{"formula": "GeGaBiSe", "sg": "P3m1", "case": "on the lattice of GeGaSbSe", "xc": "revPBE0", "theoretical smallest direct gap [eV]": 0.945}
{"formula": "SnGe2SiSe8", "sg": "#81", "case": "+1% biaxial strain in the (100) plane", "xc": "HSE", "theoretical smallest direct gap [eV]": 2.724, "energy relative to the unstrained cell [meV/atom]": 0.724, "mean in-plane stress, positive in tension [GPa]": 0.441}
{"formula": "Lu3O4I", "sg": "P4/mmm", "case": "on the lattice of Lu3O4At", "xc": "mTASK", "theoretical smallest direct gap [eV]": 3.381}
{"formula": "rubidium copper magnesium sulfide (RbCuMgS2)", "sg": "#67", "xc": "DD-r²SCANH", "theoretical smallest direct gap [eV]": 4.135}
{"formula": "tin tungsten sulfide (SnWS4)", "sg": "#160", "xc": "M06-HF", "theoretical smallest direct gap [eV]": 4.444}
{"formula": "HP-clinoenstatite MgSiO3", "xc": "SCAN0", "theoretical smallest direct gap [eV]": 7.967, "experiment": "MgSiO3 (enstatite, Pbca): band gap 8.8 eV (300 K, normal-incidence specular reflectance)"}
{"formula": "Mg4WTe3O16", "sg": "C2", "case": "-2% biaxial strain in the (001) plane", "xc": "RS-DDH", "theoretical smallest direct gap [eV]": 5.121}
{"formula": "Cd3HgTe4", "sg": "Amm2", "xc": "r²SCANh", "theoretical smallest direct gap [eV]": 1.067, "experiment": "Cd0.75Hg0.25Te (alloy, F-43m): optical gap 1.03 eV (film, electrodeposited, annealed at 300 C, optical absorption)"}
{"formula": "CaSn4Se5", "sg": "R-3m", "case": "+2.4% shear strain between [0001] and [11-20]", "xc": "BEEF-vdW", "theoretical smallest direct gap [eV]": 0.210}
{"formula": "GeSe2", "sg": "#122", "case": "+1.6% biaxial strain in the (001) plane", "xc": "rVV10", "remark": "doubtful: it relaxed to a cell whose proportions differ from the given one's by over 8%", "theoretical smallest direct gap [eV]": 1.180, "experiment": "unstrained GeSe2 (P21/c): band gap 2.5 eV (crystalline)"}
{"formula": "magnesium zinc mercury selenide (MgZn2HgSe4)", "sg": "#82", "xc": "r²SCAN", "theoretical smallest direct gap [eV]": 1.371}
{"formula": "Cd2HgZnS4", "sg": "Pm", "xc": "GLLB-SC", "theoretical smallest direct gap [eV]": 1.782}
{"formula": "CdZn4S2Te3", "sg": "Cm", "xc": "LMBJ", "theoretical smallest direct gap [eV]": 2.126}
{"formula": "SiSb", "sg": "#160", "xc": "HSE12", "theoretical smallest direct gap [eV]": 1.764}
{"formula": "Bi2SbGaS6", "sg": "#160", "xc": "HISS+SOC", "theoretical smallest direct gap [eV]": 0.834}
{"formula": "KAlTe2", "sg": "P42/m", "case": "+3% biaxial strain in the (001) plane, other dimensions held", "xc": "GW (G0W0 from r²SCAN)", "theoretical smallest direct gap [eV]": 4.322}